Simulation summary

1. Sr4Pt2Zn3 (space group C2/m): DFT-r2SCAN shear modulus 17.2 GPa, Young's modulus 44.2 GPa, Poisson ratio 0.28, density 6.34 g/cm³, hydrostatic bulk modulus 33.2 GPa, universal anisotropy index 0.63
2. Fr₄Cu₃F₁₀ (space group C2/m): DFT-r2SCAN mean Bader basin volume (Fr) 37.7 Å³, mean Bader basin volume (Cu) 9.1 Å³, mean Bader basin volume (F) 14.7 Å³
3. LaRh₃Sn₂ (space group P6/mmm): DFT-r2SCAN states at Fermi level with spin-orbit coupling 0.41 per eV per atom
4. W₃CrB₄ (space group Imm2): DFT-r2SCAN bulk modulus 326 GPa